Computed values

crystal & space group & functional & remark & result \\
\hline
SrLiN & P4$_{2}$/mmc & r²SCAN+SOC & The undoped crystal's own electrons and holes change the coefficient by 10 μV/K or more up to 10¹⁸ per cm³ at 600 K and up to 10¹⁹ at 900 K, and the second set's often at heavier doping and lower temperature too. Those values, of which some even have their sign reversed, hang on the gap, and on giving electrons and holes the same relaxation time. r2SCAN usually makes a gap too narrow. HSE06 gives these bands a gap of 1.14 eV & undoped conductivity over relaxation time (a, 600 K) 0.0099 ×10¹⁸ per Ω m s; undoped conductivity over relaxation time (a, 900 K) 0.14 ×10¹⁸ per Ω m s; undoped conductivity over relaxation time (c, 600 K) 0.017 ×10¹⁸ per Ω m s; undoped conductivity over relaxation time (c, 900 K) 0.23 ×10¹⁸ per Ω m s \\
ZrInAgS$_{4}$ & Imma & HSE06+SOC & - & undoped conductivity over relaxation time (a, 900 K) 0.00094 ×10¹⁸ per Ω m s; undoped conductivity over relaxation time (b, 900 K) 0.0011 ×10¹⁸ per Ω m s; undoped conductivity over relaxation time (c, 900 K) 0.00084 ×10¹⁸ per Ω m s \\
PbCuEr & P6$_{3}$mc & HSE06 & - & undoped conductivity over relaxation time (a, 300 K) 140 ×10¹⁸ per Ω m s; undoped conductivity over relaxation time (a, 600 K) 140 ×10¹⁸ per Ω m s; undoped conductivity over relaxation time (a, 900 K) 140 ×10¹⁸ per Ω m s; undoped conductivity over relaxation time (c, 300 K) 52 ×10¹⁸ per Ω m s; undoped conductivity over relaxation time (c, 600 K) 53 ×10¹⁸ per Ω m s; undoped conductivity over relaxation time (c, 900 K) 54 ×10¹⁸ per Ω m s \\
GeSe & R-3m & HSE06+SOC & - & undoped conductivity over relaxation time (a, 300 K) 0.051 ×10¹⁸ per Ω m s; undoped conductivity over relaxation time (a, 600 K) 1.1 ×10¹⁸ per Ω m s; undoped conductivity over relaxation time (a, 900 K) 3.9 ×10¹⁸ per Ω m s; undoped conductivity over relaxation time (c, 300 K) 0.045 ×10¹⁸ per Ω m s; undoped conductivity over relaxation time (c, 600 K) 0.82 ×10¹⁸ per Ω m s; undoped conductivity over relaxation time (c, 900 K) 2.5 ×10¹⁸ per Ω m s \\
NbO2 & I41/a & HSE06+SOC & - & undoped conductivity over relaxation time (900 K) 0.0082 ×10¹⁸ per Ω m s \\
CaAs$_{3}$ & P$\bar{1}$ & r²SCAN+SOC & The undoped crystal's own electrons and holes change the coefficient by 10 μV/K or more up to 10¹⁹ per cm³ at 300 K, up to 10²⁰ at 600 K and up to 10²⁰ at 900 K, and the second set's often at heavier doping and lower temperature too. Those values, of which some even have their sign reversed, hang on the overlap, and on giving electrons and holes the same relaxation time. r2SCAN can close a real gap & undoped conductivity over relaxation time (best conducting, 300 K) 3.1 ×10¹⁸ per Ω m s; undoped conductivity over relaxation time (best conducting, 600 K) 6.7 ×10¹⁸ per Ω m s; undoped conductivity over relaxation time (best conducting, 900 K) 11 ×10¹⁸ per Ω m s; undoped conductivity over relaxation time (second, 300 K) 2.2 ×10¹⁸ per Ω m s; undoped conductivity over relaxation time (second, 600 K) 5.2 ×10¹⁸ per Ω m s; undoped conductivity over relaxation time (second, 900 K) 9.2 ×10¹⁸ per Ω m s \\
WSeS & P$\bar{3}$m1 & HSE06+SOC & - & undoped conductivity over relaxation time (900 K) 0.0026 ×10¹⁸ per Ω m s \\
PdK$_{2}$Cl$_{4}$ & P4/mmm & r²SCAN+SOC & - & undoped conductivity over relaxation time (a, 900 K) 0.00078 ×10¹⁸ per Ω m s; undoped conductivity over relaxation time (c, 900 K) 0.00036 ×10¹⁸ per Ω m s \\